DFT results

C₉H₁₁MnN₉O₂ [No. 15]
functional: r²SCAN+rVV10
hole mass (along c): 8.4 m_e

Zn₈Ga [No. 139]
functional: r2SCAN
remark: elastically unstable
density: 7.46 g/cm³

Na₂CoGaO₄ [No. 166]
functional: r²SCAN + SOC
valence spin splitting: 0.00 meV
valence spin splitting coefficient α: 0.00 eV Å
conduction spin splitting: 0.00 meV
conduction spin splitting coefficient α: 0.00 eV Å

MnSO₃·3H₂O [No. 19]
functional: r²SCAN+U+rVV10
gap slope with pressure: 34.2 meV/GPa
calculated gap slope with log volume: -1.62 eV
calculated least direct gap slope with log volume: -1.60 eV
log moment slope with log volume: 0.01
hydrostatic bulk modulus: 47.5 GPa